When neutral interstitial Se in Se5TaTe3W3 (P3m1) (48-atom cell, chemical potentials of the pure elements) is calculated with rev-vdW-DF2 (remark: doubtful: it includes the strain energy of another functional's geometry), the formation energy is 2.80 eV. We ran r2SCAN on neutral Pd on the Si site (5-fold site) in Pd2Si2Zr (Cmc21) (30-atom cell, chemical potentials of the pure elements) and found that its formation energy is 1.61 eV. When a neutral vacant Zn site (next to 2 Se and 2 Te) in ordered ZnS0.25Se0.5Te0.25 (Amm2) (32-atom cell, chemical potentials of the pure elements) is calculated with HSE06 (remark: doubtful: it includes the strain energy of another functional's geometry), the formation energy is 2.96 eV. When neutral Sb on the Cd site (6-fold site) in Cd2InO6Sb (R3) (30-atom cell, chemical potentials of the pure elements) is calculated with SevenNet-0+D3(BJ) (machine-learned potential), the formation energy is 0.47 eV. We ran PBEsol on a neutral vacant Zr site in HfN2OZr (I4mm) (25-atom cell, chemical potentials of the pure elements) (remark: doubtful) and found that its formation energy is 13.69 eV. When a neutral vacant Ga site in CGaTi3 (Cmmm) (30-atom cell, chemical potentials of the pure elements) is calculated with PBEsol, the formation energy is 3.70 eV. When a neutral vacant Zn site in PtScZn (Cmcm) (36-atom cell, chemical potentials of the pure elements) is calculated with HSE06 (remark: doubtful: it includes the strain energy of another functional's geometry), the formation energy is 1.55 eV. When a neutral vacant Se site (site 2 of 3) in Pb7S3Se3Te (Cm) (42-atom cell, chemical potentials of the pure elements) is calculated with HSE06, the formation energy is 2.38 eV. We ran r2SCAN on a neutral vacant Cr site in Cr4TaTi (F-43m) (24-atom cell, chemical potentials of the pure elements) and found that its formation energy is 3.19 eV. We ran LDA on a neutral vacant Ir site in AgIrRu6 (P4/mmm) (32-atom cell, chemical potentials of the pure elements) (remark: doubtful: it includes the strain energy of another functional's geometry) and found that its formation energy is 4.34 eV. We ran r2SCAN on a neutral Ca-on-Ba antisite in BaCa3Pd (Pm-3m) (35-atom cell, from the pure elements) and found that its formation energy is 0.00 eV. When a neutral vacant Sn site (site 2 of 2) in S8Sn3Ta (P-3m1) (36-atom cell, chemical potentials of the pure elements) is calculated with LDA (remark: doubtful: it includes the strain energy of another functional's geometry), the formation energy is 6.06 eV.